[r2SCAN+rVV10] ZnEt2 adsorbed on β-Si3N4(0001) with 6.0 Cl and 6.0 NH per nm², coverage 0.67 per nm², intact (remark: not checked against measurements; at best metastable, as a reacted form is lower in r2SCAN+rVV10): adsorption energy (negative if bound) = -0.42 eV
[rev-vdW-DF2] SiH2I2 on Ru/Si-terminated RuSi(110) (CsCl type) with 7.2 Cl/nm² precoverage, slab cell with a surface area of 0.97 nm² (remark: this method missed its lab check on clean surfaces; the layer rearranges into a higher form than its reference, and a lower one may exist; an adsorbed state may be short-lived): adsorption energy E_ads (negative = bound) = -0.74 eV
[RPBE-D3//r2SCAN+rVV10] MgCp2 adsorbed on hydroxylated α-Al2O3(0001), with 15.3 bridging OH per nm², coverage 0.73 per nm², intact (remark: not checked against measurements; partly dissociated, with a bond stretched by over 18%): adsorption energy (negative if bound) = -1.44 eV
[RPBE-D3//r2SCAN+rVV10] trisilylamine adsorbed on a free monolayer of WSe2, coverage 0.66 per nm², intact (remark: not checked against measurements): adsorption energy (negative if bound) = -0.62 eV